Computed values

[r2SCAN+D3(BJ)] CsSc2F7 in Cmmm, neutral F vacancy (site 2 of 3), 30-atom cell: net spin magnetization integrated over the cell = 1 μB, maximum site-projected spin moment = 0.133 μB
[DFT (PBEsol)] HfCrRuAl in F-43m, V_Ru⁰ defect, 32-atom cell (remark: doubtful: the moment doesn't fit the electron count, so bands are partly filled on this k-mesh): net spin magnetization integrated over the cell = 25.78 μB, maximum site-projected spin moment = 2.993 μB
[rev-vdW-DF2] K₂ThSnSe₄ in P2/m, Hᵢ⁰ defect, 32-atom cell (remark: doubtful): net spin magnetization integrated over the cell = 0.013 μB, maximum site-projected spin moment = 0.001 μB
[r2SCAN meta-GGA] Sr2AlNbO6 in Fm-3m, Pb substituting for Al, 1 in 4 (remark: doubtful): net spin magnetization integrated over the cell = 0.407 μB, maximum site-projected spin moment = 0.083 μB
[DFT-LDA] Ba₂CaS₃ in P-3m1, P_S defect (next to 3 Ba and 3 Ca), 1 in 12: net spin magnetization integrated over the cell = 1 μB, maximum site-projected spin moment = 0.582 μB
[DFT (PBEsol)] YLuO₃ in Cm, Ti_Lu defect (site 2 of 3), 1 in 6: net spin magnetization integrated over the cell = 1 μB, maximum site-projected spin moment = 0.669 μB
[r2SCAN meta-GGA] Ga₅AlN₆ in Pmm2, V_Al⁰ defect, 48-atom cell: net spin magnetization integrated over the cell = 3 μB, maximum site-projected spin moment = 0.564 μB
[DFT (PBEsol)] ScGeNbO6 in P42nm, neutral Ge-on-Nb antisite, 36-atom cell (remark: doubtful): net spin magnetization integrated over the cell = 0.105 μB, maximum site-projected spin moment = 0.020 μB
[r2SCAN meta-GGA] layered hexagonal MgMoN₂, Na_Mo defect, 1 in 8 (remark: doubtful: the moment doesn't fit the electron count, so bands are partly filled on this k-mesh): net spin magnetization integrated over the cell = 1.344 μB, maximum site-projected spin moment = 0.235 μB
[DFT-LDA] cubic Sc2O3 in Ia-3, Br substituting for O, 1 in 24: net spin magnetization integrated over the cell = 1 μB, maximum site-projected spin moment = 0.387 μB
[r2SCAN meta-GGA] 8H-ZnS in P6₃mc, Ir_Zn defect (site 4 of 4), 1 in 24: net spin magnetization integrated over the cell = 3 μB, maximum site-projected spin moment = 1.544 μB
[r2SCAN meta-GGA] Cd2Zn3S2Te3 in Cm, In substituting for Cd (next to 4 Te), 1 in 6 (remark: doubtful: the moment doesn't fit the electron count, so bands are partly filled on this k-mesh): net spin magnetization integrated over the cell = 0.778 μB, maximum site-projected spin moment = 0.156 μB
[PBEsol+SOC] AsOF in P21/c, P substituting for O, 12.5% P: net spin magnetization integrated over the cell = 1 μB, maximum site-projected spin moment = 0.353 μB, highest atom-resolved orbital moment mL in absolute value = 0.000 μB
[DFT (PBEsol)] Ti4Ni2O in Fd-3m, Mo substituting for Ti (16-fold site), 1 in 16 (remark: doubtful): net spin magnetization integrated over the cell = 1.726 μB
[r2SCAN+rVV10] Cs₄CdNi₃F₁₂ in R-3m, Pt_Ni defect (site 1 of 2), 1 in 6: net spin magnetization integrated over the cell = 8 μB, maximum site-projected spin moment = 1.747 μB
[r2SCAN+rVV10] FeRh₂Pt in P4/mmm, V_Rh⁰ defect, 32-atom cell (remark: doubtful): net spin magnetization integrated over the cell = 33.99 μB